First-principles data

1. Au1 Ca2 Pd3 Si4 (P4̄m2, #115): r2SCAN meta-GGA magnitude of e²qQ/h at the Au site 6.96 MHz, frequency of the uppermost Au NQR line 3.48 MHz
2. Mn6CoNi (P4/mmm): r2SCAN + SOC anisotropy constant K 0.30 MJ/m³, anisotropy energy E_ani 0.027 meV per magnetic atom, μ₀H_K 0.95 T, magnetic hardness parameter κ 0.77, theoretical limit of the magnetic energy product (BH)_max 129 kJ/m³
3. Au1 Bi2 In8 (C2/m, #12), 197Au nuclear gamma resonance (NGR) spectrum: r2SCAN meta-GGA quadrupolar splitting for Au -0.63 mm/s, Vzz(Au) -5.36 ×10²¹ V/m², quadrupole asymmetry parameter for gold 0.84
4. orthorhombic tricopper germanide: r2SCAN meta-GGA spectral width of the hyperbolic regime 0.00 eV